First-principles data

Task: estimate the r²SCAN result for a random mixed crystal of TaVO5 [C2/c].
Answer: average volume per atom 11 A^3/atom

Q: What does r²SCAN give for a random alloy of CuAl0.625Ga0.375S2 [I-42d]?
A: The average volume per atom is 18 A^3/atom.

Q: What does HSE06 give for the (0 1 0) La2Cu2O5 surface [Pbam] (top layer O, then La, from the bulk band edges)?
A: The CBM depth below vacuum is 2.4 eV.

Task: estimate the r²SCAN+rVV10 result for a (2 1 1) slab of CdAs2 (cadmium diarsenide) [I4122] (top layer As, then CdAs and, on the other side, top layer Cd, then As).
Answer: averaged surface energy E_surf 0.67 J m⁻² and mean direction-averaged surface stress (tensile positive) 0.7 N/m

Task: estimate the r²SCAN result for the (1 1 0) ScMgGa2 surface [P4/mmm] (top layer half a layer of Ga, then ScMg).
Answer: outward displacement of the outermost Ga atoms relative to the slab centre -0.33 Å

Task: estimate the r²SCAN with HSE06 band edges result for a S-site vacancy (V_{S}) in MgCd2S3 [Imm2] (Wyck. 4d, x/a = 0, y/b = 0.16, z/c = 0.24).
Answer: transition level ε(+2/0) measured from the VBM 1.46 eV and transition level ε(+2/0) measured down from the CBM 1.32 eV

Task: estimate the r²SCAN result for the (10-10) YbZnIn surface [P63/mmc] (top layer ZnIn, then 2 Yb).
Answer: outward displacement of the outermost Zn atoms relative to the slab centre 0.03 Å and outward displacement of the outermost In atoms relative to the slab centre 0.18 Å

Q: What does r²SCAN give for a neutral O vacancy in Gd3BiO3 [C2/m] (site 4i at 0.34 0 0.99, O-rich)?
A: The defect formation energy without geometry optimisation is 6.72 eV and the change in net magnetic moment is 0.0 Bohr magnetons.

Q: What does r²SCAN give for the (10-14) YZnGe surface [P63/mmc] (top layer Zn, then Ge, Ge, Zn and 4 Y)?
A: The outward displacement of the outermost Zn atoms relative to the slab centre is -0.25 Å.

Task: estimate the r²SCAN result for the (3 3 -1) ZnBe2Se3 surface [Cc] (top layer Se, then ZnBe2Se2, from the bulk band edges).
Answer: IP 6.1 eV

Task: estimate the r²SCAN+rVV10 result for the (1 1 0) sulvanite-type copper vanadium telluride surface [P-43m] (top layer half a layer of Cu2Te2, then CuVTe2).
Answer: outward displacement of the outermost Cu atoms relative to the slab centre -0.36 Å and outward displacement of the outermost Te atoms relative to the slab centre 0.02 Å

Task: estimate the r²SCAN+rVV10 with HSE06 band edges result for Se-site F (F_{Se}) in MgZnSe2 [Pmn21] (2a site, fractional coordinates 0, 0.87, 0.24, growth limit where the defect forms most readily).
Answer: E_f(q = +1, EF = E_VBM) -0.09 eV and E_f(q = -1, EF = E_VBM) 4.62 eV

Task: estimate the r²SCAN with HSE06 band edges result for Ta-site Ce (Ce_{Ta}) in CsTaB2O6 [Pmn21] (under the most favorable growth conditions for the defect).
Answer: E_form (EF at midgap) 1.41 eV

Task: estimate the r²SCAN with HSE06 band edges result for interstitial Ge in diamond-cubic Ge [Fd-3m].
Answer: transition level ε(+2/0) measured from the VBM 0.25 eV and transition level ε(+2/0) measured down from the CBM 0.52 eV

Q: What does r²SCAN+rVV10 give for ScPSe3S [P-1]?
A: The E_above_hull is 1 meV per atom, the atomisation energy per atom is 4.08 eV per atom and the mass density is 3.96 g/cm³.

Q: What does r²SCAN give for the (100) surface of IrAs3 [Im-3] (ending in half a plane of As over As and Ir)?
A: The mean in-plane tensile surface stress is 1.6 N/m.

Q: What does r²SCAN with HSE06 band edges give for Al-site Ru (Ru_{Al}) in wurtzite aluminium nitride?
A: The emission linewidth at 300 K for hole capture by the 0 charge state is 0.59 eV.

Task: estimate the HSE06 result for N-site O (O_{N}) in c-trihafnium tetranitride.
Answer: transition level ε(+1/0) measured from the VBM 1.95 eV and transition level ε(+1/0) measured down from the CBM 0.00 eV

Task: estimate the r²SCAN+rVV10 result for the (1 0 1) CdZn2Te3 surface [Cc] (top layer Te, then CdZn2Te, from the bulk band edges).
Answer: CBM depth below vacuum 3.8 eV

Task: estimate the r²SCAN result for the (1 1 0) Sr3Tl5 surface [Cmcm] (top layer half a layer of Tl, then Tl).
Answer: outward displacement of the outermost Tl atoms relative to the slab centre 0.00 Å

Q: What does r²SCAN give for the (0 1 1) Ag3Sn surface [Imm2] (top layer Sn, then Ag)?
A: The WF is 4.4 eV.

Task: estimate the r²SCAN result for the (100) surface of Rb2CrO4 [Pnma] (ending in Rb over O).
Answer: outward displacement of the outermost Rb atoms relative to the slab centre -0.29 Å

Task: estimate the r²SCAN with HSE06 band edges result for Sr-site La (La_{Sr}) in SrMg2S3 [P-3m1] (under the most favorable growth conditions for the defect) (remark: further charges may be stable).
Answer: E_f(q = +1, EF = E_VBM) -2.34 eV, E_f(q = -1, EF = E_VBM) 4.16 eV and E_f(q = -2, EF = E_VBM) 7.88 eV

Q: What does r²SCAN+rVV10 with HSE06 band edges give for Se-site S (S_{Se}) in TeSe [P1] (1a site, fractional coordinates 0.5, 0.23, 0.68, growth limit where the defect forms most readily)?
A: The E_form (EF at midgap) is 0.14 eV.